Calculated properties

With r2SCAN, we obtain for CuAlGeS4 in I-4 a quadrupole coupling size (Al) of 0.292 MHz, a highest NQR line (Al) of 0.088 MHz, a field gradient Vzz (Ge) of -0.42 ×10²¹ V/m², a field gradient's asymmetry (Ge) of 0.00, a quadrupole coupling size (Ge) of 1.97 MHz and a highest NQR line (Ge) of 0.329 MHz. With r2SCAN, we obtain for Nb2RuGa3 in P6_3/mmc a quadrupole coupling size (Ru) of 4.70 MHz, a highest NQR line (Ru) of 1.41 MHz, a field gradient Vzz (Ga) of -6.83 ×10²¹ V/m², a field gradient's asymmetry (Ga) of 0.26, a quadrupole coupling size (Ga) of 28.3 MHz and a highest NQR line (Ga) of 14.3 MHz. With r2SCAN, we obtain for Ga2Sn in P6_3/mmc a mean Bader charge (Ga) of -0.06 e and a mean Bader charge (Sn) of 0.13 e. Calculations on MoCr5 in Cmmm with r2SCAN yield a states at the Fermi level per eV per atom of its element (Mo 4d) of 0.20 and a states at the Fermi level per eV per atom of its element (Cr 3d) of 0.13. With r2SCAN, we obtain for Ca4PdAu in P4/mmm an interband ε2 (3 eV) of 1.4 and an interband ε2 (5 eV) of 3.3. With HSE06, we obtain for Ce3Y2ThN6 in C2/m a sizes of the largest moments within atomic spheres (Ce) of 0.89 μB. Calculations on RuIrTe4 in P2/m with r2SCAN yield a nearest neighbours (Ru–Te) of 2.64 Å and a nearest neighbours (Ir–Te) of 2.67 Å. Calculations on Mg3Mn4O7 in Immm with r2SCAN+U yield a calculated least direct gap of 2.57 eV. Calculations on KNiBr3 in Pnma with r2SCAN+U+rVV10 shifted to the HSE06 gap yield a refractive index at long wavelengths of 1.92, an electronic permittivity of 3.69, a refractive index at 589 nm of 1.98, a birefringence at long wavelengths of 0.031, a birefringence at 589 nm of 0.042 and a Abbe number of 21. With HSE06, we obtain for TlHgGaF6 in P312 a calculated least direct gap of 4.16 eV, a calculated band gap with spin-orbit coupling of 3.87 eV and a calculated least direct gap with spin-orbit coupling of 4.14 eV. Calculations on Hf3V8Mo in R3m with r2SCAN yield a states at the Fermi level per eV per atom of its element (Hf 5d) of 1.25, a states at the Fermi level per eV per atom of its element (V 3d) of 1.29 and a states at the Fermi level per eV per atom of its element (Mo 4d) of 0.66. With r2SCAN, we obtain for La2Ga3Al2 in Cmcm a mean Bader charge (La) of 1.34 e, a mean Bader charge (Ga) of -1.12 e and a mean Bader charge (Al) of 0.34 e. Calculations on Y3PtGa3Sn2 in P-62m with r2SCAN yield a permittivity at 633 nm (ε1) of 8.6 and a permittivity at 633 nm (ε2) of 25. Calculations on Yb2O2(CN2) in P-3m1 with r2SCAN yield an electrons per atom (filled shells, O 2p) of 4.9, a band centre from the valence band top (filled shells, O 2p) of -2.64 eV, an electrons per atom (filled shells, N 2p) of 3.9 and a band centre from the valence band top (filled shells, N 2p) of -3.46 eV. Calculations on Ca2NpO5 in C2/c with r2SCAN yield a site moments (Np) of 0.98 μB. Calculations on YRh6Ge4 in P-6m2 with r2SCAN yield a mean Bader charge (Y) of 1.81 e, a mean Bader charge (Rh) of -0.48 e and a mean Bader charge (Ge) of 0.27 e. With r2SCAN, we obtain for La2Ni3AgAs4 in P-4m2 an interband ε2 (0.5 eV) of 54, an interband ε2 (0.75 eV) of 39, an interband ε2 (1 eV) of 25, an interband ε2 (1.25 eV) of 15, an interband ε2 (1.5 eV) of 16 and an interband ε2 (2 eV) of 16. Calculations on SmSbO4 in P2_1/c with r2SCAN yield a hole mass (along b) of 4.5 m_e, a hole mass (at 2° from the normal to the ab plane) of 6.4 m_e and a hole mass (at 2° from a) of 17 m_e. Calculations on C7H7ClN2O3 in C2/c with r2SCAN+rVV10 shifted to the HSE06 gap yield an onset of direct absorption at 1 per μm of 3.15 eV, a calculated onset above band gap of 0.04 eV, an onset of direct absorption at 10 per μm of 3.94 eV, a direct absorption at 589 nm of 0.00 per μm and an efficiency of an ideal solar cell 0.5 μm thick by direct absorption of 3.1 %. Calculations on Ca3Ag2Ge3 in Cmcm with r2SCAN yield a nearest neighbours (Ge–Ge) of 2.48 Å, a nearest neighbours (Ag–Ge) of 2.63 Å and a nearest neighbours (Ca–Ge) of 3.13 Å. Calculations on Pb2(HF2)F3 in Cmcm with r2SCAN+rVV10 yield an electron mass (along c) of 0.43 m_e, an electron mass (along b) of 1.2 m_e and an electron mass (along a) of 2.2 m_e. With r2SCAN, we obtain for Na2NHSO3 in Pccn a bulk modulus of 28 GPa. Calculations on Cs2NaNiBr6 in P-3m1 with r2SCAN+U+rVV10 yield a field gradient Vzz (Br) of 32.5 ×10²¹ V/m², a field gradient's asymmetry (Br) of 0.06, a quadrupole coupling size (Br) of 243 MHz and a highest NQR line (Br) of 122 MHz. With r2SCAN+U, we obtain for Ba3In2NpO9 in P-3m1 an electrons per atom (filled shells, Np 6d) of 1.8, a band centre from the valence band top (filled shells, Np 6d) of -3.54 eV, an electrons per atom (filled shells, Np 5f) of 3.6, a band centre from the valence band top (filled shells, Np 5f) of -1.89 eV, an electrons per atom (filled shells, O 2p) of 4.9 and a band centre from the valence band top (filled shells, O 2p) of -2.00 eV.